bare Si0.5Ge0.5(100), with buckled dimers (p(2×2)), Si atom (in SiH3; bonded to 3 H, and to Si of the surface) of reacted Si2H6 (split into SiH3 (on Si) and SiH3 (on Ge)), coverage 0.82 per nm² by r2SCAN+rVV10 (remark: one random arrangement of the alloy; other products may be lower) => internuclear distance of the silicon-hydrogen bond 1.49 Å, Si–Si bond length to the surface 2.34 Å, z − z(top heavy atom of the adsorbate-free surface) 1.7 Å
Si(001)-(2×1) with all other surface sites capped by H, reaction Si4H10(g) → Si2H5* + Si2H5* (dissociative adsorption) at the two atoms of one dimer (bare Si and bare Si), 2.36 nm² simulation cell by transition-state theory on HSE06-D3(BJ)//r2SCAN+rVV10 with a ωB97M-V cluster correction (remark: r2SCAN+rVV10 missed its lab check on barriers; a lower path may exist) => decadic logarithm of the rate per available site in 1/s, from the gas phase over the barrier, at 1 Torr and 400 °C 1.1, decadic logarithm of the rate per available site in 1/s, from the gas phase over the barrier, at 1 Torr and 600 °C 0.9, decadic logarithm of the rate per available site in 1/s, from the gas phase over the barrier, at 1 Torr and 800 °C 0.9, decadic logarithm of the rate per available site in 1/s, from the gas phase over the barrier, at 1 Torr and 1000 °C 0.9, log10 of the rate constant in s⁻¹ from the adsorbed state at 400 °C 7.7, log10 of the rate constant in s⁻¹ from the adsorbed state at 600 °C 9.0
*CH₃CH₂OH → *CH₃CHOH + *H on C₆H₆*-precovered Mo(110), 1.7 C₆H₆* nm⁻², periodic surface cell of 1.75 square nanometres by rev-vdW-DF2 (remark: this method missed its lab check on clean surfaces' barriers; any barrier to entering the layer is left out) => apparent activation barrier, referenced to the gas-phase reactant -0.14 eV
gaseous GaF3(CO), name: carbonyltrifluorogallium by binary-encounter-Bethe (BEB) theory on G0W0 levels//ωB97X-D3(BJ) (remark: not checked against measurements) => total electron-impact ionization cross section at 15 eV 0.0593 Å², total electron-impact ionization cross section at 20 eV 1.26 Å², total electron-impact ionization cross section at 30 eV 3.89 Å², total electron-impact ionization cross section at 50 eV 6.91 Å², total electron-impact ionization cross section at 70 eV 8.22 Å², total electron-impact ionization cross section at 100 eV 8.86 Å²